## Ba2CdSeO6 in Fm-3m
vdW-DF3-opt2 results
remark: without LO-TO splitting
highest Γ-point phonon frequency: 642 cm⁻¹

## CTe2 in Pnma
LDA results
remark: without LO-TO splitting
highest Γ-point phonon frequency: 1091 cm⁻¹